DFT results

F on O's site in amorphous InGaZnO4 of low density (5.53 g/cm³), at an O site originally bonded to Ga at 1.86 Å, Zn at 1.94 Å, In at 2.32 Å, In at 2.40 Å / DFT-r2SCAN (remark: a learned potential made the glass; not checked against measurements; one site in one model) / Fermi level, counted upwards from the conduction band minimum, at which the ion takes two electrons and parts into a neutral O vacancy and a distant ion (charge +1): 0.58 eV